DFT results

compound, theory, d(Re–H) of the new bond in the first product [Å], Re–H Mayer bond order in the first product (new bond), q_Hirshfeld(Re) in product 1 [e], length of the new aluminum–fluorine bond in the second reaction product [Å], Al–F Mayer bond order in the second product (new bond), "q(Al) (Hirshfeld, second product) [e]"
the gas-phase ligand exchange ReF6 + AlH(CH3)2 → ReHF5 + Al(CH3)2F, ωB97X-D3(BJ), 1.64, 0.95, 0.83, 1.67, 1.06, 0.65